Calculated properties

When tetragonal ordered Hf₀.₂₅Ti₀.₇₅O₂ (space group #121) is calculated with GGA-PBEsol (remark: doubtful: the cell and its end members may not have kept one structure), the mixing enthalpy with respect to P42/nmc HfO₂ and P42/nmc TiO₂ is -8.655 meV/atom.